DFT results

crystal; space group; theory; result
La2ZnPtO6; #14; DFT (r2SCAN); "shear modulus 54.6 GPa; Young's modulus 148 GPa; Poisson ratio 0.35; density 8.34 g/cm³; hydrostatic bulk modulus 163 GPa; universal anisotropy index 0.35"
NiAs2O6; P-31m; r2SCAN+U; "field gradient Vzz (Ni) -0.62 ×10²¹ V/m²; field gradient's asymmetry (Ni) 0.00; quadrupole coupling size (Ni) 2.41 MHz; highest NQR line (Ni) 1.21 MHz; field gradient Vzz (As) 2.17 ×10²¹ V/m²; field gradient's asymmetry (As) 0.00"
Ba3Si; #62; r2SCAN+rVV10; mean Bader charge (Si) -2.17 e
CrNi6In; #123; DFT (r2SCAN); "plasma frequency 3.14 eV; rms Fermi velocity 2.11 ×10⁵ m/s; resistivity times mean free path 13.3 ×10⁻¹⁶ Ω m²; lowest plasma frequency 2.73 eV; highest plasma frequency 3.32 eV; resistivity times mean free path along best axis 12.0 ×10⁻¹⁶ Ω m²"
Lu2MgWO6; #1; r2SCAN+U; distance to the next valence band of its spin 0.02 eV
La5N4F; #71; DFT (r2SCAN); energy of formation -1.85 eV per atom
KZn2AsH2; P21/m; r2SCAN shifted to the HSE06 gap; "refractive index at 589 nm (at 42° from c) 2.29; refractive index at 589 nm (at 14° from a) 2.40; refractive index at 589 nm (along b) 2.47"
CaCuGa6; P4/mmm; DFT (r2SCAN); "elastic constant (C11) 96.8 GPa; elastic constant (C12) 57.4 GPa; elastic constant (C13) 52.2 GPa; elastic constant (C33) 131 GPa; elastic constant (C44) 29.5 GPa; elastic constant (C66) 23.9 GPa"